| Formula | Symmetry | System | Theory | Result |
|---|---|---|---|---|
| Sr2CoPtO6 | - | (100) film, slab thickness of about 8 Å | DFT-PBEsol | cell length a 5.246 Å; unit cell dimension b 8.498 Å; avg. NN distance rNN 1.994 Å; geometric thickness (center to center of the outermost atoms) 7.513 Å |
| AuAs2F12 | P-1 | fluorine-site oxygen (site 5 of 6), 1 out of 24 | r²SCAN+D3(BJ) | cell length a 5.133 Å; unit cell dimension b 5.089 Å; lattice parameter c 8.381 Å; average distance from the dopant atom to the nearest neighboring atom 1.794 Å; volumetric strain based on volume per atom -1.514 % |
| TaNb2Mo2Si10 | Fmmm | - | DFT-r2SCAN | cell length a 4.597 Å; unit cell dimension b 8.023 Å; lattice parameter c 22.93 Å |
| CdSnZnO3 | P21/m | - | r²SCAN+D3(BJ) | cell length a 5.036 Å; unit cell dimension b 4.321 Å; lattice parameter c 7.507 Å |
| Ti6Pt7Al16 | Fm-3m | aluminum-site silicon (13-fold site), 1 out of 16 | DFT-r2SCAN | cell length a 12.14 Å; average distance from the impurity site to the 13 nearest atoms 2.860 Å; volumetric strain based on volume per atom -0.447 % |
| ordered PbS0.8Te0.2 | Immm | - | DFT-r2SCAN | cell length a 4.294 Å; unit cell dimension b 6.130 Å; lattice parameter c 21.51 Å; crystal density 7.577 g/cm³; avg. NN distance rNN 2.986 Å; smallest interatomic separation 2.951 Å |
| MoSi3C4 | Pmm2 | - | DFT-r2SCAN | cell length a 3.048 Å; unit cell dimension b 6.365 Å; lattice parameter c 4.536 Å |
| InAuNiSn | C2/m | - | DFT-r2SCAN | cell length a 12.68 Å; unit cell dimension b 4.167 Å; lattice parameter c 7.180 Å; crystal density 10.38 g/cm³; avg. NN distance rNN 2.624 Å; angle β between the conventional lattice vectors a and c 124.4 degrees |
| α-Sr2VO4 | - | strontium-site lutetium, 1 out of 10 | DFT-r2SCAN | cell length a 3.784 Å; lattice parameter c 12.66 Å; average distance from the impurity site to the 9 nearest atoms 2.512 Å; volumetric strain based on volume per atom -0.851 % |
| Mg2Zn3S4Se | Cm | - | DFT-r2SCAN | cell length a 20.43 Å; unit cell dimension b 3.924 Å; lattice parameter c 5.547 Å |
| ZnO | P3m1 | - | DFT-r2SCAN | cell length a 3.229 Å; lattice parameter c 15.69 Å |
| TaWMo4Al2 | R-3m | - | DFT-r2SCAN | cell length a 4.457 Å; lattice parameter c 21.85 Å |
| HfNi2B2 | I4/mmm | Zr substituting for Hf, 1 in 5 | DFT-r2SCAN | cell length a 3.412 Å; lattice parameter c 8.708 Å; average distance from the impurity site to the 16 nearest atoms 2.674 Å; volumetric strain based on volume per atom 0.384 % |
| LiH2AsOF6 | Imma | - | DFT-HSE06 | cell length a 7.549 Å; unit cell dimension b 10.55 Å; lattice parameter c 6.353 Å |
| ordered Mg0.75Cd0.25Te | P-4m2 | tellurium-site iodine (next to 2 Cd and 2 Mg), 1 out of 16 | DFT-r2SCAN | cell length a 4.621 Å; lattice parameter c 13.04 Å; average distance from the impurity site to the 4 nearest atoms 3.020 Å; volumetric strain based on volume per atom 1.915 % |
| W2Mo3S2Se8 | Cm | - | r²SCAN+D3(BJ) | cell length a 13.07 Å; unit cell dimension b 3.276 Å; lattice parameter c 14.76 Å; crystal density 7.473 g/cm³; avg. NN distance rNN 2.475 Å; angle β between the conventional lattice vectors a and c 108.0 degrees |
| Mo2Ir3Co3 | P-6m2 | Ru substituting for Co, 1 in 9 | DFT-r2SCAN | cell length a 5.378 Å; lattice parameter c 4.265 Å; average distance from the impurity site to the 12 nearest atoms 2.677 Å; volumetric strain based on volume per atom 0.788 % |
| TiTaNb2Co8 | P-4m2 | niobium-site tungsten, 1 out of 4 | DFT-PBEsol | cell length a 4.673 Å; lattice parameter c 6.612 Å; average distance from the impurity site to the 16 nearest atoms 2.751 Å; volumetric strain based on volume per atom -0.622 % |
| V3PdCu | I4mm | - | DFT-r2SCAN | cell length a 3.017 Å; lattice parameter c 14.48 Å; crystal density 8.133 g/cm³; avg. NN distance rNN 2.563 Å; smallest interatomic separation 2.539 Å |
| ordered Cd0.4Zn0.6O | R-3m | - | DFT-r2SCAN | cell length a 3.129 Å; lattice parameter c 38.85 Å |
| MnCo2As2 | P-3m1 | - | DFT-r2SCAN | cell length a 3.830 Å; lattice parameter c 5.842 Å; crystal density 7.217 g/cm³; avg. NN distance rNN 2.355 Å; avg. distance from Mn to its 6 NNs 2.678 Å |
| BaCa2Mg9 | C2/m | - | DFT-r2SCAN | cell length a 10.87 Å; unit cell dimension b 6.280 Å; lattice parameter c 10.74 Å |
| delafossite CuInO2 | - | oxygen-site silicon, 1 out of 26 | DFT-HSE06 | cell length a 3.325 Å; lattice parameter c 17.62 Å; average distance from the dopant atom to the nearest neighboring atom 2.047 Å; volumetric strain based on volume per atom 2.519 % |
| Ca2LaTaO6 | C2/m | - | DFT-HSE06 | cell length a 9.956 Å; unit cell dimension b 5.907 Å; lattice parameter c 5.784 Å; crystal density 5.773 g/cm³; avg. NN distance rNN 2.099 Å; angle β between the conventional lattice vectors a and c 123.0 degrees |
| Ta2CuAl5 | P4/mmm | - | DFT-r2SCAN | cell length a 3.805 Å; lattice parameter c 8.544 Å |
| Pb6S2Se3Te | Pm | - | DFT-r2SCAN | cell length a 7.552 Å; unit cell dimension b 4.362 Å; lattice parameter c 10.68 Å |
| YAlC | Cmcm | aluminum-site zinc, 1 out of 12 | DFT-r2SCAN | cell length a 3.416 Å; unit cell dimension b 11.41 Å; lattice parameter c 5.032 Å; average distance from the impurity site to the 2 nearest atoms 2.156 Å; volumetric strain based on volume per atom -0.249 % |
| Ga4Al3P7 | I-4m2 | phosphorus-site silicon (site 3 of 4), doped with 7.14% silicon | DFT-r2SCAN | cell length a 3.852 Å; lattice parameter c 38.80 Å; average distance from the impurity site to the 4 nearest atoms 2.423 Å; volumetric strain based on volume per atom 0.823 % |
| GaAlAsSb | P1 | - | DFT-r2SCAN | cell length a 4.187 Å; unit cell dimension b 8.383 Å; lattice parameter c 9.314 Å |
| tetragonal Pt3Al | P4/mbm | aluminum-site zinc, doped with 25% zinc | DFT-r2SCAN | cell length a 5.473 Å; lattice parameter c 7.883 Å; average distance from the impurity site to the 10 nearest atoms 2.689 Å; volumetric strain based on volume per atom 0.074 % |
| InGa3PSb3 | P1 | - | DFT-r2SCAN | cell length a 4.285 Å; unit cell dimension b 7.432 Å; lattice parameter c 7.468 Å; crystal density 5.330 g/cm³; avg. NN distance rNN 2.544 Å; smallest interatomic separation 2.423 Å |
| Ca2Ti2SnO8 | C2/m | - | DFT-HSE06 | cell length a 11.29 Å; unit cell dimension b 6.089 Å; lattice parameter c 5.238 Å; crystal density 4.184 g/cm³; avg. NN distance rNN 2.008 Å; angle β between the conventional lattice vectors a and c 111.3 degrees |